First-principles data

Calculations on orthorhombic iron(III) tantalate (FeTaO₄) in F222 with PBEsol+DMFT yield a largest lasting magnetic moment of any d shell in the paramagnetic regime of 4.705 μ_B and a largest instantaneous d-shell magnetic moment of 4.731 μ_B.
With HISS, we obtain for orthorhombic Pd₃Pt in Cmmm (remark: doubtful: it includes the strain energy of another functional's geometry) a relative energy vs. the Pm3̄m polymorph of 1.38 meV atom⁻¹.
Calculations on tetragonal CuCo₂Hf in P4/mmm with DFT-LDA yield a density of states N(E) averaged over approximately EF ± 0.2 eV of 1.075 states/eV per atom, an avg. Fermi velocity vF of 1.846 10⁵ m/s, a spin polarization ratio near the Fermi energy of -59.40 % and a largest atomic spin magnetic moment of 0.334 μ_B.
With HISS+SOC, we obtain for hexagonal NbGe in P6₃/mmc a density of states N(E) averaged over approximately EF ± 0.2 eV of 0.782 states/eV per atom and an avg. Fermi velocity vF of 4.548 10⁵ m/s.